| Formula | System | Method | Remark | Infrared intensity (per cell, field normal to the surface) [km/mol] |
|---|---|---|---|---|
| OH-terminated α-cristobalite SiO2(101) with 4.9 single Si-OH groups per nm² | band of the rock of CH3 bonded to Si (mixed with the antisymmetric Si-C stretch of CH3 bonded to Si; the 4th highest in wavenumber of 4 such; one mode per cell) at the reacting site after the step O-H* + SiMe3Cl → O-SiMe2Cl* + CH4, 1.6 nm² per periodic cell | rev-vdW-DF2 | not checked against measurements; the product may have lower forms | 1.6 |